| crystal | case | functional | remark | log10(k/s⁻¹) from the adsorbed state at 250 °C |
|---|---|---|---|---|
| a-SiO₂ with a surface OH coverage of 4.1 per nm² | reaction RuCpEt(CO)2 → Ru(C5H5)Et(CO)* + CO (RuCpEt(CO)2 = dicarbonyl(cyclopentadienyl)(ethyl)ruthenium) at a full inhibitor layer of (dimethylamino)trimethylsilane (bound by SiMe3(NMe2) + H* → SiC3H9* + C2H7N; 2.8 per nm²), less one molecule per cell,, at a gas pressure of 10 Pa, in a 1.45 nm² simulation cell | transition-state theory on HSE06-D3(BJ)//r²SCAN+rVV10 | not checked against measurements; one patch of a glass that a learned potential made; the slab has a lower form; with estimated vibrations | -10.6 |
| amorphous HfO2 with 6.7 OH per nm² | reaction [C4H9S]* + Ru(EtCp)2 → EtCp* + [C4H9S]Ru(EtCp) (Ru(EtCp)2 = bis(ethylcyclopentadienyl)ruthenium) at a full inhibitor layer of butanethiol (bound by BuSH + OH* → C4H9S* + H2O; 3.3 per nm²), less one molecule per cell,, 1.19 nm² cell, gas at 10 Pa | transition-state theory on optB88-vdW//r²SCAN+rVV10 | not checked against measurements; a lower path may exist; from a constrained structure, not a true saddle; one patch of a glass that a learned potential made; the constraint may raise the top; the true top may be higher; with estimated vibrations | -24.7 |
| clean Ru(0001) surface | reaction aniline → C6H6N* + H* (by C-H scission), at a gas pressure of 10 Pa, in a 1.01 nm² simulation cell | transition-state theory on optB88-vdW//r²SCAN+rVV10 | r2SCAN+rVV10 missed its lab check on sticking probabilities | 5.0 |
| β-Si3N4(0001) with 6.0 OH and 6.0 NH per nm² | reaction O-[C3H9Si]* + Ru(EtCp)2 → O-Ru(EtCp)* + [C3H9Si]EtCp (Ru(EtCp)2 = bis(ethylcyclopentadienyl)ruthenium) at a full inhibitor layer of (dimethylamino)trimethylsilane (bound by SiMe3(NMe2) + H* → SiC3H9* + C2H7N; 2.0 per nm²), 1.50 nm² cell, gas at 10 Pa | transition-state theory on HSE06-D3(BJ)//r²SCAN+rVV10 | not checked against measurements; from a constrained structure, not a true saddle; the slab has a lower form; with estimated vibrations | -40.1 |